DFT results

Task: estimate the DFT-PBEsol result for selenium-site tellurium (site 2 of 3) in Cd₃ZnSSe₃ (P3m1) (1 in 12).
Answer: computed widest gap near the Fermi level 0.375 eV and computed gap between filled and empty levels 0.375 eV